LAK on r2SCAN geometries gives an O atom (bonded to 1 Ga and 3 Zn; 3.75 Å from the defect) at an O vacancy with one H 2.7 Å away (charge -1; as H on metal; the missing O was bonded to 1 In and 3 Zn; the metals nearest to the vacant site are In at 1.4 Å, Zn at 2.2 Å, Zn at 2.4 Å, Zn at 3.0 Å and In at 3.2 Å) in amorphous-phase InGaZnO₄ (remark: such values missed their lab check; a learned potential made the glass; metals trap two of the electrons, and in HSE06 such forms are almost never as stable as charge +1; includes a lasting rearrangement of the glass; the sign means little, as η is near 1) a quadrupole coupling C_Q of ¹⁷O of 3.40 MHz.
LAK on r2SCAN geometries predicts that an O atom (bonded to 4 Zn; 2.62 Å from the defect) at interstitial H (charge -1; as H on metal; nearest metals Zn at 1.6 Å, Zn at 1.6 Å, Zn at 2.6 Å, Zn at 2.7 Å and Zn at 2.9 Å) in amorphous In-Zn mixed oxide with a molar In-to-Zn ratio of 1:5 (remark: such values missed their lab check; a learned potential made the glass; the structure isn't a minimum in HSE06; usually not the lowest form at this charge; includes a lasting rearrangement of the glass) has a quadrupole coupling C_Q of ¹⁷O of 2.57 MHz.
DFT-r2SCAN predicts that an O atom (bonded to 3 Ga and 1 Zn; 2.77 Å from the defect) at an O vacancy (charge 0; the missing O was bonded to 3 Ga; nearest metals Ga at 1.4 Å, Ga at 1.6 Å, Ga at 2.0 Å, Ga at 2.8 Å and Zn at 3.1 Å) in amorphous Ga-Zn mixed oxide with a molar Ga-to-Zn ratio of 5:1 (remark: such values missed their lab check; a learned potential made the glass; the sign means little, as η is near 1) has a quadrupole coupling C_Q of ¹⁷O of -3.25 MHz and a field-gradient asymmetry η of 0.95.
LAK on r2SCAN geometries predicts that an O atom (of a hydroxyl; neighbours Ga at 1.99 Å (which has 6 O), In at 2.13 Å (4 O); H at 0.987 Å; 0.99 Å from the defect) at interstitial H (charge -1; as a hydroxyl; nearest metals Ga at 2.7 Å, Ga at 2.7 Å, In at 2.8 Å, In at 2.8 Å and Ga at 3.2 Å) in amorphous In-Ga mixed oxide with a molar In-to-Ga ratio of 3:1 (remark: such values missed their lab check; a learned potential made the glass; metals trap two of the electrons, and in HSE06 such forms are almost never as stable as charge +1; includes a lasting rearrangement of the glass) has a quadrupole coupling C_Q of ¹⁷O of 5.16 MHz and a field-gradient asymmetry η of 0.66.
HSE06 on r2SCAN geometries gives an O atom (bonded to 4 Zn at 1.94 to 2.07 Å) in amorphous Ga-Zn mixed oxide with a molar Ga-to-Zn ratio of 1:5 (defect-free, quenched sample 4) (remark: such values missed their lab check; a learned potential made the glass) a quadrupole coupling C_Q of ¹⁷O of -1.67 MHz.
DFT-r2SCAN gives an O atom (bonded to 3 Ga and 1 Zn at 1.90 to 2.10 Å) in a-InGaZnO (In:Ga:Zn = 1:4:1) (defect-free, quenched sample 8) (remark: such values missed their lab check; a learned potential made the glass; the sign means little, as η is near 1) a quadrupole coupling C_Q of ¹⁷O of -3.13 MHz and a field-gradient asymmetry η of 0.92.
LAK on r2SCAN geometries predicts that an O atom (bonded to 1 Ga and 2 Zn; 2.73 Å from the defect) at interstitial H (charge -1; as H on metal; nearest metals Zn at 1.7 Å, Ga at 1.9 Å, Zn at 2.1 Å, Ga at 2.4 Å and Zn at 2.9 Å) in a-InGaZnO (In:Ga:Zn = 1:3:6) (remark: such values missed their lab check; a learned potential made the glass; usually not the lowest form at this charge) has a quadrupole coupling C_Q of ¹⁷O of 4.33 MHz.
HSE06 on r2SCAN geometries predicts that an O atom (neighbours Zn at 2.00 Å (which has 3 O), In at 2.11 Å (6 O), In at 2.20 Å (6 O), Zn at 2.38 Å (4 O); 2.7 Å from the defect) at an O vacancy holding two H (charge 0; as two H on metals; the missing O was bonded to 2 In and 2 Zn; nearest metals In at 2.1 Å, Zn at 2.2 Å, Zn at 2.4 Å, In at 2.8 Å and Zn at 3.0 Å) in amorphous In-Zn oxide (In:Zn = 1:2) (remark: such values missed their lab check; a learned potential made the glass; includes a lasting rearrangement of the glass) has a quadrupole coupling C_Q of ¹⁷O of -2.49 MHz and a field-gradient asymmetry η of 0.76.
DFT-r2SCAN predicts that an O atom (bonded to 2 In and 1 Ga; 3.93 Å from the defect) at interstitial H (charge +1; as a hydroxyl; nearest metals In at 2.6 Å, Zn at 2.7 Å, In at 2.7 Å, Ga at 2.7 Å and In at 3.0 Å) in a-InGaZnO (In:Ga:Zn = 2:1:2) (remark: such values missed their lab check; a learned potential made the glass) has a quadrupole coupling C_Q of ¹⁷O of 5.53 MHz and a field-gradient asymmetry η of 0.62.
LAK on r2SCAN geometries gives an O atom (bonded to 1 Ga and 2 Zn; 2.39 Å from the defect) at an O vacancy with one H 3.7 Å away (charge -1; as H on metal; the missing O was bonded to 2 Ga and 1 Zn; the metals nearest to the vacant site are Zn at 1.4 Å, In at 1.9 Å, Zn at 2.3 Å, Ga at 3.0 Å and Zn at 3.3 Å) in a-InGaZnO (In:Ga:Zn = 1:1:2) (remark: such values missed their lab check; a learned potential made the glass; metals trap two of the electrons, and in HSE06 such forms are almost never as stable as charge +1) a quadrupole coupling C_Q of ¹⁷O of -3.49 MHz.
LAK on r2SCAN geometries gives an O atom (bonded to 2 Ga and 1 Zn; 3.64 Å from the defect) at interstitial H (charge -1; as H on metal; nearest metals Zn at 1.7 Å, Zn at 1.7 Å, Ga at 2.6 Å, Ga at 3.0 Å and Zn at 3.6 Å) in a-InGaZnO (In:Ga:Zn = 1:3:2) (remark: such values missed their lab check; a learned potential made the glass; usually not the lowest form at this charge) a quadrupole coupling C_Q of ¹⁷O of 4.70 MHz.
DFT-r2SCAN predicts that an O atom (bonded to 3 In and 1 Zn; 3.46 Å from the defect) at an O vacancy holding two H (charge +2; as one H on metal and a hydroxyl; the missing O was bonded to 4 In; nearest metals In at 2.1 Å, In at 2.3 Å, In at 2.3 Å, In at 2.7 Å and Zn at 3.7 Å) in amorphous In-Zn mixed oxide with a molar In-to-Zn ratio of 2:1 (remark: such values missed their lab check; a learned potential made the glass) has a quadrupole coupling C_Q of ¹⁷O of 1.73 MHz and a field-gradient asymmetry η of 0.89.
HSE06 on r2SCAN geometries gives an O atom (bonded to 4 In; 2.89 Å from the defect) at interstitial H (charge -1; as a hydroxyl; nearest metals Zn at 2.4 Å, Zn at 2.4 Å, In at 2.6 Å, In at 2.7 Å and Ga at 3.1 Å) in amorphous In-Ga-Zn oxide (In:Ga:Zn = 5:1:6) (remark: such values missed their lab check; a learned potential made the glass; it may ionize in a larger cell; metals trap two of the electrons, and in HSE06 such forms are almost never as stable as charge +1) a quadrupole coupling C_Q of ¹⁷O of 2.75 MHz.
LAK on r2SCAN geometries predicts that an O atom (bonded to 1 Ga and 2 Zn; 3.40 Å from the defect) at interstitial H (charge +1; as a hydroxyl; nearest metals Zn at 2.4 Å, Zn at 2.5 Å, Zn at 2.5 Å, Zn at 2.7 Å and In at 3.2 Å) in a-InGaZnO (In:Ga:Zn = 1:1:4) (remark: such values missed their lab check; a learned potential made the glass; the sign means little, as η is near 1) has a quadrupole coupling C_Q of ¹⁷O of 5.33 MHz.
DFT-r2SCAN gives an O atom (bonded to 1 In and 3 Zn; 3.87 Å from the defect) at an O vacancy holding one H (charge -1; as H on metal; the missing O was bonded to 1 In and 3 Zn; nearest metals Zn at 2.2 Å, Zn at 2.2 Å, Zn at 2.2 Å, In at 2.3 Å and Zn at 2.7 Å) in amorphous In-Zn mixed oxide with a molar In-to-Zn ratio of 1:1 (remark: such values missed their lab check; a learned potential made the glass; it may ionize in a larger cell; metals trap two of the electrons, and in HSE06 such forms are almost never as stable as charge +1) a quadrupole coupling C_Q of ¹⁷O of 1.85 MHz and a field-gradient asymmetry η of 0.38.
DFT-r2SCAN gives an O atom (bonded to 2 In and 1 Ga; 2.75 Å from the defect) at an O vacancy holding two H (charge 0; as two H on metals; the missing O was bonded to 3 In and 1 Ga; nearest metals In at 2.1 Å, Ga at 2.2 Å, In at 2.4 Å, In at 2.4 Å and Ga at 3.7 Å) in a-InGaZnO (In:Ga:Zn = 3:2:1) (remark: such values missed their lab check; a learned potential made the glass) a quadrupole coupling C_Q of ¹⁷O of 5.12 MHz and a field-gradient asymmetry η of 0.77.